* tetragonal Mg$_6$O$_8$VZn (P4/mmm, tetragonal), neutral vacancy on the magnesium sublattice (v$_{Mg}$) (site 3 of 3), 32-atom cell, from the pure elements: r²SCAN+D3(BJ)-ATM E$_f$ 3.04 eV
* Cs2RbMnO4 (Imm2), (100) surface, 6.3 Å film: hybrid DFT (HSE06) maximum local spin moment 1.632 μB
* monoclinic Cu$_2$HgSSe$_3$Sn (Cm, monoclinic), arsenic on the selenium site (As$_{Se}$) (site 1 of 2), 1 in 12: PET-MAD-S 1.6 (machine-learned potential) substitution energy 0.79 eV
* tetragonal Hf$_3$RuZn$_2$ (110) surface (P4/mmm, tetragonal), 4.6 Å film: DFT (r2SCAN) DOS near E$_F$ (about ±0.2 eV) 1.409 states/eV per atom
* orthorhombic AsGa$_5$N$_2$P$_2$ (100) surface (Imm2, orthorhombic), 7.3 Å film: hybrid DFT (HSE06) IP 5.01 eV
* orthorhombic GeRu$_5$Sc$_6$ (001) surface (Immm, orthorhombic), 6.7 Å film: r²SCAN+D3(BJ)-ATM+SOC (remark: doubtful: it includes the strain energy of another functional's geometry) surface energy 2.47 J/m²
* tetragonal CdHg$_2$Te$_4$Zn (P$\bar{4}$2m, tetragonal), neutral zinc-on-mercury antisite defect (Zn$_{Hg}$), 32-atom cell: DFT (r2SCAN) average outward movement of the atoms coordinating the defect site -0.157 Å, largest atomic shift in the host crystal 0.157 Å
* SrNa2SeS (C2/m): RPA@r²SCAN (remark: doubtful: it includes the strain energy of another functional's geometry) E$_{form}$ -1.76 eV atom⁻¹
* InGa2Sb3 (C2221), (110) surface, 12.0 Å film: DFT (PBEsol) surface energy 0.48 J/m²
* 15R-CSi, platinum on the silicon site (Pt$_{Si}$) (site 4 of 5), 1 in 35: r²SCAN+D3(BJ)-ATM substitution energy 5.46 eV
* cubic HfIr$_6$Ta (Fm$\bar{3}$m, cubic): DFT (r2SCAN) K$_0$ 329 GPa
* Zr2SSe3, Cl substituting for Se (site 3 of 3) in a sheet, 1 in 18: DFT (PBEsol) (remark: doubtful) vacuum work function 5.09 eV
* HfSn3SSe7 (P3m1), neutral Se vacancy (site 2 of 7), 36-atom cell: r²SCAN+D3(BJ) average outward movement of the atoms coordinating the defect site 0.355 Å, largest atomic shift in the host crystal 0.378 Å
* Ca3Pt2Ga9 (C2/m), neutral Ga vacancy (5-fold site), 28-atom cell, from the pure elements: rev-vdW-DF2 (remark: doubtful: it includes the strain energy of another functional's geometry) E$_f$ 1.12 eV
* Ge3Bi2Te6 (Cm), Se substituting for Te (site 4 of 6), 1 in 18: r²SCAN+rVV10 DOS near E$_F$ (about ±0.4 eV) 0.191 states/eV per atom
* Mg4Pd3Au (R-3m), (11-20) surface, 4.5 Å film: DFT (r2SCAN) average nearest-neighbor distance 2.684 Å, distance between the top and bottom atomic planes of the slab 2.554 Å, shortest interatomic distance 2.653 Å
* tetragonal Hf$_4$ScZn$_5$ (110) surface (P4/mmm, tetragonal), 4.6 Å film: r²SCAN+SOC DOS near E$_F$ (about ±0.2 eV) 0.968 states/eV per atom
* tetragonal FeIr$_2$Ti$_3$ (110) surface (P4/mmm, tetragonal), 6.2 Å film: DFT (r2SCAN) vacuum work function 4.27 eV
* tetragonal Ge$_3$N$_4$ (I4$_1$/amd, tetragonal), bismuth on the germanium site (Bi$_{Ge}$) (4-fold site), 1 in 12: DFT (r2SCAN) a-axis lattice constant 5.914 Å, unit-cell parameter c 8.393 Å, average distance from the impurity site to the 4 nearest atoms 2.149 Å, change in average atomic volume 5.578 %
* InGa4Al3N8 (Pm): MS-PBEl calculated max. energy gap near E$_F$ 2.093 eV, calculated ε(lowest unoccupied) − ε(highest occupied) 2.093 eV
* cubic CuSeTe (001) surface (P2$_1$3, cubic), 9.4 Å film: DFT (r2SCAN) vacuum work function 5.17 eV
* hexagonal Ga$_2$RuY$_6$ (10$\bar{1}$0) surface (P$\bar{6}$2m, hexagonal), 20.0 Å film: DFT (r2SCAN) average nearest-neighbor distance 2.985 Å, distance between the top and bottom atomic planes of the slab 18.72 Å, shortest interatomic distance 2.870 Å
* monoclinic C$_2$OTi$_3$ (C2/m, monoclinic), vanadium on the titanium site (site 1 of 2), 1 in 18: DFT (r2SCAN) a-axis lattice constant 5.261 Å, b-axis length 9.117 Å, unit-cell parameter c 5.283 Å, average distance from the impurity site to the 6 nearest atoms 2.150 Å, change in average atomic volume -0.535 %
* AuNiSbSn, (11$\bar{2}$0)-cut slab, about 10 Å thick (on the ordered crystal's own axes), with Pb for the outermost Sn: SG4 vacuum work function 4.20 eV
* monoclinic MgO$_2$V (C2/m, monoclinic), neutral interstitial lithium atom (Li$_{i}$), 32-atom cell: DFT (r2SCAN) largest atomic shift in the host crystal 0.235 Å
* L10 MnPd (P4/mmm, tetragonal), magnesium on the manganese site (Mg$_{Mn}$), 1 in 16: DFT (r2SCAN) DOS near E$_F$ (about ±0.4 eV) 0.317 states/eV per atom, spin polarization near E$_F$ -1.30 %, total magnetization of the cell 4.562 μB, maximum local spin moment 4.263 μB
* orthorhombic Pb$_3$S$_5$Sn$_2$ (Immm, orthorhombic), neutral interstitial hydrogen atom (H$_{i}$), 30-atom cell, from the pure elements: DFT (r2SCAN) E$_f$ 1.17 eV
* Al5NP3As (Imm2), (010) surface, 3.8 Å film: DFT (PBEsol) EA 4.06 eV
* triclinic NbO$_5$Se (P1, triclinic), tantalum on the niobium site (Ta$_{Nb}$) (6-fold site), 1 in 4: DFT (PBEsol) calculated max. energy gap near E$_F$ 2.752 eV, calculated ε(lowest unoccupied) − ε(highest occupied) 2.752 eV
* monoclinic MoNb$_3$Ru (C2/c, monoclinic), tungsten on the molybdenum site (W$_{Mo}$), 1 in 6: DFT (r2SCAN) DOS near E$_F$ (about ±0.4 eV) 0.473 states/eV per atom
* rhombohedral Cu$_2$Ni$_3$ (R$\bar{3}$m, rhombohedral): EAM (force field) V/N 11.3 Å^3/atom
* Sr2ZnPAs (Cmc21), (110) surface, 4.1 Å film: DFT (PBEsol) IP 3.18 eV